Simulation summary

r2SCAN+U gives Nb₃TaCu₂O₁₁ [C2/c] a theoretical energy band gap of 1.5 eV.
r2SCAN+rVV10 predicts that Na2PdH2 [I4/mmm] has a mass density of 3.71 g/cm^3, an energy above the lowest-energy combination of other phases of -36 meV atom⁻¹, a cohesive energy of the solid of 2.58 eV per atom and a D(EF) of 0.07 per eV per atom.
r²SCAN predicts that NiCoFe₂ [Fm-3m] has a shear elastic modulus of 48 GPa and a modulus of elasticity in tension of 134 GPa.
r²SCAN predicts that CrCaKO₄F [P2₁/c] has a theoretical energy band gap of 3.4 eV.
r2SCAN+rVV10 predicts that Ga₂GeTe [Pmc2₁] has a mass density of 5.40 g/cm^3, an energy above the lowest-energy combination of other phases of 16 meV atom⁻¹ and a cohesive energy of the solid of 3.37 eV per atom.
strained cells' levels (r2SCAN, without spin-orbit coupling) predicts that BiSbTe₄ [P3m1] (temperature: 600, bands: hse06, carriers: holes, doping: 19) has a deformation potential E_def of the valence band of 3.4 eV.
r²SCAN predicts that ordered Ba₀.₅Sr₁.₅CuO₃ [Pmm2] has a magnetic moment per atom of 0.0 μB per atom.
r²SCAN predicts that the (010) surface of Mg2HgCdS4 [Pmn21] has a surface energy of 0.4 J/m².
LDA predicts that the (001) face of ZnPd₂ [I4/mmm] has a surface energy of 2.0 J/m².
AMSET without the carriers' screening of phonons (r2SCAN's bands fitted to HSE06's, with spin-orbit coupling) predicts that TlLaSe2 [R-3m] (temperature: 600, bands: hse06, carriers: holes, doping: 19) has an AMSET thermopower at 600 K for 10¹⁹ cm⁻³ hole doping of 247 uV/K, an AMSET power factor S²σ at optimal hole doping at 600 K of 2.4 μW/(cm K²), a p-type PF_max (AMSET, best axis, 600 K) of 3.1 μW/(cm K²), an AMSET p-type PF_best/PF_worst at 600 K and the optimal doping for the best axis of 1.5 and a ZT_max (p-type, T = 600 K, κph assumed) of 0.13.
r2SCAN+rVV10 gives GeTe [P6₃mc] an enthalpy of formation of 0.0 eV per atom. Experiment gives GeTe (R3m) a formation enthalpy of -7.8 kcal/mol (298 K).
r²SCAN gives PbRa [Cmcm] an atomic volume of 45 Å³/atom.
r²SCAN gives TiVOs6B16 [R3m] a ρ(300 K) of 47 micro-ohm cm.
phonons alone in r2SCAN, at 300 K predicts that Cr₃C₂N [P-62m] (spin-orbit: if heavy) has a resistivity due to electron-phonon scattering at 300 K of 6.85 micro-ohm cm and a r2SCAN electron mean free path at 300 K, including any spin-orbit correction of 19.4 nm.
r2SCAN+rVV10 predicts that Ca2Al3 [Cmcm] has a mass density of 2.20 g/cm^3, an energy above the lowest-energy combination of other phases of 66 meV atom⁻¹, a cohesive energy of the solid of 3.41 eV per atom and a D(EF) of 0.43 per eV per atom.
r2SCAN+U gives Mo₇Bi₇O₃₀ [R3] a mass density of 7.28 g/cm^3 and an energy above the lowest-energy combination of other phases of 56 meV atom⁻¹.